Calculated properties

SrBi₂ [C2/m] / r2SCAN+rVV10 / modulus of rigidity (G): 14 GPa / E: 37 GPa
TiRhAs [Pnma] / LDA / modulus of rigidity (G): 91 GPa / E: 238 GPa
Ge₂Se [Cmcm] / r2SCAN+D4 / modulus of rigidity (G): 24 GPa / E: 58 GPa
Ni31In [I4/mmm] / r2SCAN / modulus of rigidity (G): 95 GPa / E: 247 GPa
La2IrGe2 [C2/m] / r2SCAN / modulus of rigidity (G): 31 GPa / E: 82 GPa
RhIrO₄ [Cmmm] / r2SCAN / modulus of rigidity (G): 107 GPa / E: 284 GPa
Hf3Co2Si3 [Cmcm] / r2SCAN / modulus of rigidity (G): 112 GPa / E: 279 GPa
Zr₅Pb₃As [P6₃/mcm] / r2SCAN / modulus of rigidity (G): 66 GPa / E: 166 GPa
GaZr₃S₃ [P2₁/m] / r2SCAN / modulus of rigidity (G): 48 GPa / E: 120 GPa
Sc₃InO₆ [R3̄] / r2SCAN / modulus of rigidity (G): 75.3 GPa / E: 198 GPa
ErNbO4 [C2/c] / r2SCAN / modulus of rigidity (G): 66 GPa / E: 175 GPa
Ir2BeSi [Fm-3m] / r2SCAN / modulus of rigidity (G): 120 GPa / E: 317 GPa
Sr₄CdO₅ [I4/m] / r2SCAN / modulus of rigidity (G): 55 GPa / E: 139 GPa
Li₆Ca₃Sn₅ [Immm] / r2SCAN / modulus of rigidity (G): 14 GPa / E: 36 GPa
PdRh₂Te₆ [C2/m] / r2SCAN+rVV10 / modulus of rigidity (G): 26 GPa / E: 68 GPa
Ba₅BiIr₄O₁₈ [P1] / PBEsol / modulus of rigidity (G): 24 GPa / E: 64 GPa
Ag₂HgSiS₄ [Pmn2₁] / r2SCAN+rVV10 / modulus of rigidity (G): 14 GPa / E: 40 GPa
Li₂AgGa₂ [R3̄m] / r2SCAN / modulus of rigidity (G): 32 GPa / E: 80 GPa
YScSb [P4/nmm] / r2SCAN / modulus of rigidity (G): 47 GPa / E: 116 GPa
Li4FeNbW2O12 [P1] / r2SCAN / modulus of rigidity (G): 71 GPa / E: 177 GPa
Sc₄GeS₃ [I4/mmm] / r2SCAN / modulus of rigidity (G): 66 GPa / E: 163 GPa
BaPt2Ga5 [Immm] / r2SCAN / modulus of rigidity (G): 42 GPa / E: 105 GPa
Sc2SiTe [R-3m] / PBEsol / modulus of rigidity (G): 41 GPa / E: 103 GPa
Ba4HfO6 [R-3c] / r2SCAN / modulus of rigidity (G): 40 GPa / E: 103 GPa